Calculated properties

* Cu2CdSnTe3Se [Cm]: r2SCAN+rVV10 enthalpy of formation -0.28 eV atom⁻¹